DFT results

rhombohedral C2PCl9 in R-3m by hybrid DFT (HSE06) → calculated bandgap 4.7 eV
ScMo2Fe9 in R-3m by DFT (r2SCAN) → dNN(Fe–Fe) 2.38 Å, shortest Mo–Fe distance 2.74 Å, shortest Sc–Fe distance 2.79 Å
rhombohedral Ba8As4Br3Cl in R-3m by r2SCAN+rVV10 → formation energy relative to the convex hull 2 meV atom⁻¹, cohesive energy 4.16 eV/atom, ρ 4.62 g/cm3
orthorhombic Pd8GeSb2 in Immm by DFT (r2SCAN) → palladium 4d occupation number per atom 9.4, DOS-weighted average of E − EF over occupied Pd 4d states -3.19 eV, germanium 4s occupation number per atom 1.5, DOS-weighted average of E − EF over occupied Ge 4s states -9.25 eV, germanium 4p occupation number per atom 2.6, DOS-weighted average of E − EF over occupied Ge 4p states -4.40 eV
rhombohedral FrCr(CO3)2 in R-3 by r2SCAN+U → depth of the other spin channel's band edge below the valence band maximum 0.49 eV, energy of the other spin channel's band edge above the conduction band minimum 0.70 eV
cubic Au3TaTe4 in P-43m by hybrid DFT (HSE06) → calculated bandgap 1.8 eV
triclinic La3NiGeS7 in P1 by r2SCAN shifted to the HSE06 gap → calculated offset of the absorption onset above the band gap 0.04 eV, threshold energy for direct absorption of 10 per micrometer 2.30 eV, optical absorption coefficient for vertical transitions at a wavelength of 589 nm 0.00 per μm, photovoltaic efficiency limit of a 0.5 μm film from direct optical transitions 8.2 %
monoclinic NaCeIn2Cl6 in C2/m by r2SCAN+U shifted to the HSE06 gap → threshold energy for direct absorption of 1 per micrometer 5.12 eV, calculated offset of the absorption onset above the band gap 1.12 eV, threshold energy for direct absorption of 10 per micrometer 5.91 eV, optical absorption coefficient for vertical transitions at a wavelength of 589 nm 0.00 per μm, photovoltaic efficiency limit of a 0.5 μm film from direct optical transitions 0.0 %
tetragonal Sr2IrPd3Ga4 in P-4m2 by DFT (r2SCAN) → Re(ε) at 633 nm -12, imaginary part of the dielectric function at 633 nm 15
HfRh3Ge2 in P63/mmc by DFT (r2SCAN) → imaginary part of the dielectric constant due to interband transitions at 3 eV 17, imaginary part of the dielectric constant due to interband transitions at 5 eV 9.8
VFeCo2 in P4/mmm by DFT (r2SCAN) → principal EFG component Vzz at the Co site -1.42 ×10²¹ V/m², EFG asymmetry parameter η at the Co site 0.24, Co quadrupolar coupling magnitude 14.4 MHz, maximum cobalt nuclear quadrupole resonance (NQR) frequency 3.07 MHz
monoclinic Li2MgZrTe4 in P2/m by r2SCAN+rVV10 → electron DOS effective mass 0.58 m0, conduction band effective density of states Nc at 300 K 1.1e+19 per cm³, energy difference between the first and second conduction bands 1.11 eV, hole effective mass mh* 0.40 m0, mh* (DOS) 1.0 m0, effective density of states in the valence band at 300 K 2.6e+19 per cm³